First-principles data

[harmonic transition-state theory on r2SCAN+rVV10//rev-vdW-DF2] CH3CH(CH3)OH* → CH3CH(CH3)O* + H* over Mo(110) carrying 1.1 PhMe/nm², slab cell with a surface area of 1.75 nm² (remark: the same calculation in rev-vdW-DF2 missed its lab check on clean surfaces' barriers; any barrier to entering the layer is left out; may be too fast, as any rise to the separated fragments isn't counted): log10 of the probability of reaction per impinging gas molecule at 300 °C, provided the layer does not block it = 0.0
[harmonic transition-state theory on rev-vdW-DF2] elementary step HCHO* → CH2* + O* on C2H5-covered Ru(0001) with 5.9 preadsorbed C2H5 per nm², slab cell with a surface area of 1.02 nm² (remark: this method missed its lab check on clean surfaces' barriers; any barrier to entering the layer is left out): log10 of the probability of reaction per impinging gas molecule at 300 °C, provided the layer does not block it = -5.2
[harmonic transition-state theory on optB88-vdW//rev-vdW-DF2] reaction IrCp(CO)2* → IrCp(CO)* + CO* on Ir(111) precovered with 5.0 O per nm², slab cell with a surface area of 1.61 nm² (remark: the same calculation in rev-vdW-DF2 missed its lab check on clean surfaces' barriers; may be too fast, as any rise to the separated fragments isn't counted): log10 of the probability of reaction per impinging gas molecule at 300 °C, provided the layer does not block it = 0.0
[harmonic transition-state theory on optB88-vdW//rev-vdW-DF2] dissociation of adsorbed (CH3)2NNH2 into adsorbed N(CH3)2 and NH2 on Rh(111) with 1.9 cyclopentadienyl (Cp) per nm² already adsorbed, slab cell with a surface area of 1.57 nm² (remark: the same calculation in rev-vdW-DF2 missed its lab check on clean surfaces' barriers; any barrier to entering the layer is left out; may be too fast, as any rise to the separated fragments isn't counted): log10 of the probability of reaction per impinging gas molecule at 300 °C, provided the layer does not block it = 0.0